Computed values

the RPA on a reaction (on r²SCAN's orbitals, with some energies from r²SCAN) predicts that Sc₃TiO₆ (space group No. 148) (remark: from its rivals) has a RPA average voltage vs. Li down to 0.05 V of 0.87 V. the RPA on a reaction (on r²SCAN's orbitals, with some energies from r²SCAN+rVV10) gives ZrTiSe4 (space group P2/m) (remark: from its rivals) a RPA average voltage vs. Li down to 0.05 V of 1.17 V. the RPA on a reaction (on r²SCAN's orbitals, with some energies from r²SCAN) predicts that TaNbO₄ (space group No. 12) (remark: from its rivals) has a RPA average voltage vs. Li down to 0.05 V of 0.99 V.